When a neutral Fe antisite on the Li site (Fe$_\text{Li}$) (site 4 of 4) in Li$_4$NbFe$_3$O$_{12}$ [P2, #3] (40-atom cell) is calculated with DFT (PBEsol) (remark: not the ground state), the net spin moment of the cell is 17 μB and the largest spin moment on one atom is 1.956 μB. We ran DFT (PBEsol) on O-site P (P$_\text{O}$) (2-fold site) in NaCdVO$_4$ [Cmcm, #63] (1 in 16) and found that its net spin moment of the cell is 1 μB. When a neutral vacancy on the Hf sublattice (V$_\text{Hf}$) in a sheet of Ag$_2$HfCl$_6$ (36-atom cell) is calculated with r2SCAN+D3(BJ), the net spin moment of the cell is 4 μB and the largest spin moment on one atom is 0.269 μB. When Ca-site Ag (Ag$_\text{Ca}$) in CaAl$_2$O$_4$ (monocalcium aluminate) [P2$_1$/m, #11] (1 in 4) is calculated with EV93, the net spin moment of the cell is 0.999 μB and the largest spin moment on one atom is 0.399 μB. When Gd-site Bi (Bi$_\text{Gd}$) in hexagonal gadolinium oxide [P-3m1, #164] (1 in 12) is calculated with r2SCAN-L, the net spin moment of the cell is 77 μB and the largest spin moment on one atom is 6.735 μB. When Ag-site Pt (Pt$_\text{Ag}$) in CsRb$_2$Ag$_3$Bi$_2$ [R-3m, #166] (1 in 12) is calculated with vdW-DF-cx, the net spin moment of the cell is 0.993 μB and the largest spin moment on one atom is 0.232 μB. When Ta-site Ti (Ti$_\text{Ta}$) in M-type gadolinium tantalate (1 in 4) is calculated with DFT (PBEsol), the net spin moment of the cell is 27 μB and the largest spin moment on one atom is 6.851 μB. We ran DFT-LDA on Cl substituting for S (site 1 of 2) in CrS2 [R3m] (1 in 32) and found that its net spin moment of the cell is 1 μB and its largest spin moment on one atom is 0.693 μB. We ran mBEEF on a neutral vacancy on the Sc sublattice (V$_\text{Sc}$) (site 2 of 4) in YScN$_2$ [Pmm2, #25] (32-atom cell) (remark: doubtful: the moment doesn't fit the electron count, so bands are partly filled on this k-mesh) and found that its net spin moment of the cell is 2.315 μB and its largest spin moment on one atom is 0.295 μB. We ran vdW-DF-cx on H$_4$Mn$_2$P$_2$SO$_9$ [P1, #1] (close pair) (remark: not the ground state) and found that its net spin moment of the cell is 16 μB and its largest spin moment on one atom is 3.592 μB. When a neutral vacancy on the Na sublattice (V$_\text{Na}$) in Na$_2$FeSe$_2$ [Ibam, #72] (30-atom cell) is calculated with TASK (remark: not the ground state), the net spin moment of the cell is 25 μB and the largest spin moment on one atom is 3.667 μB. We ran r2SCAN meta-GGA on S-site Cl (Cl$_\text{S}$) in MgCu$_2$SiSSe$_3$ [Cm, #8] (1 in 4) and found that its net spin moment of the cell is 0.998 μB and its largest spin moment on one atom is 0.244 μB.